[r2SCAN-L] yttrium palladium silicide YPd5Si (No. 123), neutral palladium vacancy (11-fold site), 28-atom cell, μ_i = μ_i(pure element) (remark: doubtful: it includes the strain energy of another functional's geometry): E_f = 1.73 eV
[r2SCAN+rVV10] Mg2S4SeZn3 (No. 8), neutral sulfur vacancy (site 4 of 4), 30-atom cell, μ_i = μ_i(pure element): E_f = 4.44 eV